Simulation summary

With ωB97M-V//ωB97X-D3(BJ), we obtain for gaseous ZnEt(NHtBu) (name: (tert-butylamido)(ethyl)zinc) (remark: the ion is at best metastable) a Zn 4s character of the excess-electron orbital in the relaxed anion of 34 %, a C 2p character of the excess-electron orbital in the relaxed anion of 10 %, a C 2s character of the excess-electron orbital in the relaxed anion of 5 %, a share of the attached electron's orbital in the relaxed anion not accounted for by the isolated atoms' occupied shells of 43 % and a √⟨r²⟩ of the excess-electron orbital at the anion's equilibrium structure of 2.7 Å. Calculations on gaseous ZnMe(OH) (name: hydroxo(methyl)zinc) with ωB97M-V//ωB97X-D3(BJ) (remark: more diffuse functions might bind the anion more; the ion is at best metastable) yield a Zn 4s character of the excess-electron orbital in the relaxed anion of 29 %, a C 2p character of the excess-electron orbital in the relaxed anion of 6 %, a C 2s character of the excess-electron orbital in the relaxed anion of 4 %, an O 2p character of the excess-electron orbital in the relaxed anion of 4 %, a share of the attached electron's orbital in the relaxed anion not accounted for by the isolated atoms' occupied shells of 52 % and a √⟨r²⟩ of the excess-electron orbital at the anion's equilibrium structure of 3.3 Å. Calculations on gaseous ZnEt (name: ethylzinc) with ωB97M-V//ωB97X-D3(BJ) yield a Zn 4s character of the excess-electron orbital in the relaxed anion of 46 %, a C 2p character of the excess-electron orbital in the relaxed anion of 27 %, a C 2s character of the excess-electron orbital in the relaxed anion of 6 %, a share of the attached electron's orbital in the relaxed anion not accounted for by the isolated atoms' occupied shells of 18 % and a √⟨r²⟩ of the excess-electron orbital at the anion's equilibrium structure of 2.4 Å. With ωB97M-V//ωB97X-D3(BJ), we obtain for gaseous ZnCl(hmds) (name: (bis(trimethylsilyl)amido)chlorozinc) a Zn 4s character of the excess-electron orbital in the relaxed anion of 55 %, a Cl 3p character of the excess-electron orbital in the relaxed anion of 10 %, a N 2p character of the excess-electron orbital in the relaxed anion of 9 %, a share of the attached electron's orbital in the relaxed anion not accounted for by the isolated atoms' occupied shells of 19 % and a √⟨r²⟩ of the excess-electron orbital at the anion's equilibrium structure of 2.1 Å. Calculations on gaseous ZnHBr (name: bromohydridozinc) with ωB97M-V//ωB97X-D3(BJ) yield a Zn 4s character of the excess-electron orbital in the relaxed anion of 41 %, a H 1s character of the excess-electron orbital in the relaxed anion of 21 %, a Br 4p character of the excess-electron orbital in the relaxed anion of 9 %, a share of the attached electron's orbital in the relaxed anion not accounted for by the isolated atoms' occupied shells of 27 % and a √⟨r²⟩ of the excess-electron orbital at the anion's equilibrium structure of 2.2 Å. With ωB97M-V//ωB97X-D3(BJ), we obtain for gaseous ZnH(SMe) (name: hydrido(methanethiolato)zinc) a Zn 4s character of the excess-electron orbital in the relaxed anion of 36 %, a H 1s character of the excess-electron orbital in the relaxed anion of 17 %, a S 3p character of the excess-electron orbital in the relaxed anion of 11 %, a share of the attached electron's orbital in the relaxed anion not accounted for by the isolated atoms' occupied shells of 34 % and a √⟨r²⟩ of the excess-electron orbital at the anion's equilibrium structure of 2.3 Å. With ωB97M-V//ωB97X-D3(BJ), we obtain for gaseous Zn(NEt2) (name: (diethylamido)zinc) a Zn 4s character of the excess-electron orbital in the relaxed anion of 66 %, a N 2p character of the excess-electron orbital in the relaxed anion of 13 %, a N 2s character of the excess-electron orbital in the relaxed anion of 6 %, a share of the attached electron's orbital in the relaxed anion not accounted for by the isolated atoms' occupied shells of 11 % and a √⟨r²⟩ of the excess-electron orbital at the anion's equilibrium structure of 2.1 Å. Calculations on gaseous ZnMePh (name: methyl(phenyl)zinc) with ωB97M-V//ωB97X-D3(BJ) (remark: the ion is at best metastable) yield a Zn 4s character of the excess-electron orbital in the relaxed anion of 36 %, a C 2p character of the excess-electron orbital in the relaxed anion of 12 %, a C 2s character of the excess-electron orbital in the relaxed anion of 8 %, a share of the attached electron's orbital in the relaxed anion not accounted for by the isolated atoms' occupied shells of 42 % and a √⟨r²⟩ of the excess-electron orbital at the anion's equilibrium structure of 2.7 Å. With ωB97M-V//ωB97X-D3(BJ), we obtain for gaseous ZnHCl (name: chlorohydridozinc) a Zn 4s character of the excess-electron orbital in the relaxed anion of 41 %, a H 1s character of the excess-electron orbital in the relaxed anion of 21 %, a Cl 3p character of the excess-electron orbital in the relaxed anion of 7 %, a share of the attached electron's orbital in the relaxed anion not accounted for by the isolated atoms' occupied shells of 29 % and a √⟨r²⟩ of the excess-electron orbital at the anion's equilibrium structure of 2.2 Å.